Computed values

formula  symmetry  system  method  result
Hf<sub>2</sub>CuAs (hafnium copper arsenide)  P2<sub>1</sub>/m  O<sub>i</sub> defect  r²SCAN  single-atom oxygen binding energy in the host 4.08 eV; ΔV<sub>rel</sub>(O_i) 6.2 Å³; change in total magnetization of the cell upon insertion of one O atom 0.00 μ_B
Y-Cu-Zn compound YCu<sub>2</sub>Zn<sub>9</sub>  I4<sub>1</sub>/amd  -  PBEsol  formation enthalpy -0.3 eV per atom